According to r2SCAN, CaB4O6F2 [P-1] has a valence-band separation E_v1 − E_v2 of 0.01 eV. At the r2SCAN+rVV10 level, ThRbSe2Cl [No. 11] shows a valence-band separation E_v1 − E_v2 of 0.00 eV.